Computed values

bare, unpassivated (100) TiN, surface Ti atom (bonded to 5 N, and to Cl of the adsorbate; level with the adsorbate-free surface's top heavy atom; one of 5 alike) beside reacted WCl6 (split into Cl4W (on N and Ti) and 2 × Cl (on Ti)), adsorbed at a surface density of 0.86 × 10¹⁴ per cm²
functional: r²SCAN ΔSCF on r²SCAN+rVV10 geometries
remark: its lab check passed, but had no case like this; other products may be lower
ΔE$_{B}$(Ti 2p3/2) relative to the substrate line: 0.28 eV
initial-state contribution to the Ti 2p3/2 core-level shift relative to the substrate peak: 0.38 eV
final-state (screening) contribution to the Ti 2p3/2 binding energy shift from the substrate line: -0.10 eV

anatase TiO$_{2}$(001) hydroxylated to 4.7 terminal OH groups/nm², surface Ti atom (bonded to 4 O, and to O of the adsorbate; 1.5 Å below the adsorbate-free surface's top heavy atom) beside reacted butanal (turned into C4H9O2 (with OH from the slab, on Ti)), adsorbed at a surface density of 0.78 × 10¹⁴ per cm²
functional: r²SCAN ΔSCF on r²SCAN+rVV10 geometries
remark: the real surface's full reconstruction is left out; other products may be lower; less sure for a transition metal in a compound
ΔE$_{B}$(Ti 2p3/2) relative to the substrate line: -0.36 eV
initial-state contribution to the Ti 2p3/2 core-level shift relative to the substrate peak: -0.58 eV
final-state (screening) contribution to the Ti 2p3/2 binding energy shift from the substrate line: 0.22 eV